Simulation summary

HfTiZr2O8 [I-42m] by DFT (PBEsol) → lowest Γ-point phonon frequency excluding acoustic modes (imaginary reported as negative) 100.8 cm-1, average high-frequency dielectric constant 5.671, n_∞ (orientational average) 2.381, Δn (n_e − n_o) -0.149
PdNiSi2 [Pmn2_1] by PET-OMat-S (machine-learned potential) → lowest Γ-point phonon frequency excluding acoustic modes (imaginary reported as negative) 101.6 cm-1
Sb2Te3 [R-3m], (0001) biaxial strain, ε = -1.5% by PBE+D3(BJ) → lowest Γ-point phonon frequency excluding acoustic modes (imaginary reported as negative) 52.01 cm-1
Cd2SSe [P-6m2], -1.2% biaxial strain in the (0001) plane by SevenNet-0 (machine-learned potential) → lowest Γ-point phonon frequency excluding acoustic modes (imaginary reported as negative) 52.93 cm-1
CaSnMoO6 [P312] by DFT (PBEsol) → lowest Γ-point phonon frequency excluding acoustic modes (imaginary reported as negative) 45.23 cm-1, average high-frequency dielectric constant 4.929, n_∞ (orientational average) 2.220, Δn (n_e − n_o) -0.409
ZrSiC2 [Pm] by PET-OMat-S (machine-learned potential) → lowest Γ-point phonon frequency excluding acoustic modes (imaginary reported as negative) 96.60 cm-1
hexagonal close-packed Al by DFT (PBEsol) → lowest Γ-point phonon frequency excluding acoustic modes (imaginary reported as negative) 146.5 cm-1
ordered MnSe0.5Te0.5 [P-6m2] by PET-OMat-S (machine-learned potential) → lowest Γ-point phonon frequency excluding acoustic modes (imaginary reported as negative) 108.7 cm-1
CuZrO3 [R3] by SevenNet-0 (machine-learned potential) (remark: not the ground state) → lowest Γ-point phonon frequency excluding acoustic modes (imaginary reported as negative) 39.40 cm-1
CdSnF6 [R-3], +3% biaxial strain in the (0001) plane by DFT (PBE) → lowest Γ-point phonon frequency excluding acoustic modes (imaginary reported as negative) 60.09 cm-1, average high-frequency dielectric constant 2.203, n_∞ (orientational average) 1.484, Δn (n_e − n_o) 0.000
NbCoPb [F-43m], +4.5% biaxial strain in the (110) plane, other dimensions held by DFT (PBE) → lowest Γ-point phonon frequency excluding acoustic modes (imaginary reported as negative) 133.7 cm-1
BiSbSe2Te [R3m], (0001) biaxial strain, ε = +2.4% by PET-OMAD-S+D3(BJ) (machine-learned potential) → lowest Γ-point phonon frequency excluding acoustic modes (imaginary reported as negative) 54.01 cm-1